At the r2SCAN+rVV10 level, C16H12N4O2S (P-1, triclinic) shows a hole effective mass m_h* at 10° from the b* axis of 0.46 m0 and a hole eff. mass (7° from a) of 3.1 m0. According to r2SCAN+rVV10, Cs2PuS3 (P21/m, monoclinic) has a Pu magnetic moment of 4.00 Bohr magnetons. According to r²SCAN, Sc2Pt3Cu2 (C2/m) has an elastic constant C46 of 19.8 GPa. At the r2SCAN+rVV10 level, C15H15BrO3 (P21) shows an E_f of -0.2 eV atom⁻¹. At the r²SCAN level, the 119Sn Mössbauer spectrum of Ce3PbSn6 (Cmmm, orthorhombic) shows an average Mössbauer isomer shift (IS) referenced to CaSnO3 or SnO2 of 2.28 mm/s. At the r2SCAN+rVV10 level, In2SeS2 (P-3m1, trigonal) shows a hole effective mass in the ab plane of 1.6 m0 and an effective mass of holes in the c direction of 0.43 m0. According to r²SCAN, TiPd2 (I4/mmm, tetragonal) has an electronic DOS at the Fermi energy of 0.65 per eV per atom. At the r²SCAN level, NiPd3Cu4 (P4/mmm) shows a 3d-projected local density of states at the Fermi level per eV per nickel atom of 1.63, a 4d-projected local density of states at the Fermi level per eV per palladium atom of 0.29 and a 3d-projected local density of states at the Fermi level per eV per copper atom of 0.20. At the r²SCAN level, Sr2Zn7F18 (P-1) shows a calculated bandgap energy of 4.9 eV. At the HSE level, Sc2Te3 (scandium(III) telluride) (R-3c, rhombohedral) shows a calculated bandgap energy of 1.0 eV. According to r²SCAN, Mg2TcGa3 (R-3m, rhombohedral) has a 4d-projected local density of states at the Fermi level per eV per technetium atom of 0.97, a 4s-projected local density of states at the Fermi level per eV per gallium atom of 0.026 and a 4p-projected local density of states at the Fermi level per eV per gallium atom of 0.21. According to r2SCAN+rVV10, C2H3CuN4S (P21/c, monoclinic) has an effective mass of holes in the c direction of 6.8 m0 and a hole effective mass along b of 19 m0.